First-principles data

crystal	case	theory	remark	result
vacant Ge site near the boundary between GeO2 and a Ge(001) substrate	0.1 Å into the amorphous GeO2 from interface 2, at a site bonded to 1 Ge + 3 O	DFT-r2SCAN	one site in one model; the defect moves or rebonds away from this site; includes a wider rearrangement of the stack; the carrier is trapped on other atoms nearby; not converged with the cell's size; the same calculation in HSE06 missed its lab check	disproportionation energy U_eff for 2 D^q → D^(q+1) + D^(q−1), q = 0 2.64 eV
Y on Hf's site near the interface of amorphous HfO2 on amorphous InGaZn4O7	0.7 Å into the amorphous HfO2 from interface 1, at a site bonded to 5 O	TASK	one site in one model; involves a charge at which the stack's own anions bond to each other; the same calculation in HSE06 missed its lab check	disproportionation energy U_eff for 2 D^q → D^(q+1) + D^(q−1), q = 0 0.00 eV
missing N atom near the interface of amorphous Al2O3 with amorphous Si3N4	3.1 Å into the amorphous Si3N4 from interface 2, at a site bonded to 3 Si	HISS	one site in one model; not converged with the cell's size; the same calculation in HSE06 missed its lab check	disproportionation energy U_eff for 2 D^q → D^(q+1) + D^(q−1), q = 0 -0.93 eV
In_P close to the Al2O3–InP(001) interface, InP In-terminated	7.8 Å into the InP from interface 2, the lower cation-terminated (001) face of InP against Al2O3, at a site bonded to 4 In	HISS	one site in one model; includes a wider rearrangement of the stack; the same calculation in HSE06 missed its lab check	disproportionation energy U_eff for 2 D^q → D^(q+1) + D^(q−1), q = +2 0.29 eV
a Ga vacancy near the interface of Al2O3 on As-terminated In0.5Ga0.5As(001)	5.4 Å into the In0.5Ga0.5As from interface 1, the upper As-terminated (001) face of In0.5Ga0.5As against Al2O3, at a site bonded to 4 As	HISS	one site in one model; the defect moves or rebonds away from this site; not converged with the cell's size; the same calculation in HSE06 missed its lab check	disproportionation energy U_eff for 2 D^q → D^(q+1) + D^(q−1), q = +1 1.23 eV; disproportionation energy U_eff for 2 D^q → D^(q+1) + D^(q−1), q = 0 -0.50 eV; disproportionation energy U_eff for 2 D^q → D^(q+1) + D^(q−1), q = -1 0.16 eV
a Ga vacancy near the interface of HfO2 on GaN(0001)	6.1 Å into the GaN from interface 1, the Ga face, (0001), of GaN against HfO2, at a site bonded to 4 N	DFT-r2SCAN	one site in one model; the defect moves or rebonds away from this site; a broken-symmetry spin state; the same calculation in HSE06 missed its lab check	disproportionation energy U_eff for 2 D^q → D^(q+1) + D^(q−1), q = +2 -0.16 eV; disproportionation energy U_eff for 2 D^q → D^(q+1) + D^(q−1), q = +1 -0.18 eV
Ga_As substitutional defect near the HfO2/GaAs(110) interface	5.2 Å into the GaAs from interface 1, the upper (110) face of GaAs against HfO2, at a site bonded to 4 Ga	HISS	one site in one model; its depth differs with its charge; the same calculation in HSE06 missed its lab check	disproportionation energy U_eff for 2 D^q → D^(q+1) + D^(q−1), q = +1 0.15 eV
N substituting for O near the a-Al2O3/a-In3GaZn2O8 interface	6.9 Å into the amorphous In3GaZn2O8 from interface 1, at a site bonded to 1 Ga + 1 In + 2 Zn	TASK	one site in one model; includes a wider rearrangement of the stack; not converged with the cell's size; its depth differs with its charge; the same calculation in HSE06 missed its lab check	disproportionation energy U_eff for 2 D^q → D^(q+1) + D^(q−1), q = +4 -0.71 eV; disproportionation energy U_eff for 2 D^q → D^(q+1) + D^(q−1), q = +3 1.06 eV